DFT results

Crystal  Space group  System  Functional  Remark  Result
Mg2HfTiN4  P2/m  neutral Ti vacancy, 32-atom cell  r2SCAN  doubtful: the moment doesn't fit the electron count, so bands are partly filled on this k-mesh  total spin moment ms of the cell 2.79 μ_B; largest on-site spin moment 0.410 μ_B
rock-salt PbTe  Fm-3m  Nb-for-Pb substitution (NbPb), 1 in 16  DD-RSH-CAM  -  total spin moment ms of the cell 3 μ_B; largest on-site spin moment 2.086 μ_B
Cu4Zn3Al2  P-3m1  (10-10) surface, 10.8 Å film  HSE06  -  computed bandgap 0.00 eV
In₃Al₅PAs₇  Cm  Zn-for-Al substitution (ZnAl) (site 2 of 5), 1 in 15  BLYP+D3  doubtful: it includes the strain energy of another functional's geometry  substitutional energy 1.11 eV
Ga₂AlSb₃(100) slab  Cmc2₁  6.5 Å film  r2SCAN  -  valence band maximum below the vacuum level 5.21 eV
Ti3InAl2  P4/mmm  (101) surface, 8.4 Å film  rev-vdW-DF2  doubtful: it includes the strain energy of another functional's geometry  γ_surf 1.88 J m-2
Ir₃Si  I4/mcm  -  SevenNet-l3i5 (machine-learned potential)  -  V/N 14.0 Å^3/atom
MgPdCuO₄  Imma  Zn-for-Cu substitution (ZnCu), 1 in 4  PBEsol  -  substitutional energy -1.79 eV
Ba2CuAgNi2F12  C2  -  MS0  doubtful: it includes the strain energy of another functional's geometry  formation enthalpy -2.51 eV/atom
antifluorite Rb₂O(110) slab  -  19.0 Å film  LDA  -  valence band maximum below the vacuum level 1.93 eV
ZrTi3Ni4In2Sb2  C2  -  PET-OMat-S (machine-learned potential)  -  V/N 18.0 Å^3/atom
Sr2Ni4SnSb3  P-4m2  neutral Ni-on-Sb antisite (4-fold site), 30-atom cell, from the pure elements  r2SCAN  -  defect formation energy 1.62 eV
W2SeTe3  Pm  sheet, 1 layer  r2SCAN-L  doubtful: it includes the strain energy of another functional's geometry  formation enthalpy -0.21 eV/atom
PdAl₂  -  (110) film, about 15 Å thick, with Ga for the outermost Al  HSE06  -  WF 4.46 eV
Ba₃AuAg₃  C2/m  -  SevenNet-0 (machine-learned potential)  -  incompressibility 26 GPa
KCdBiCl₆  P312  -  AM05  -  effective mass of electrons 1.22 m_e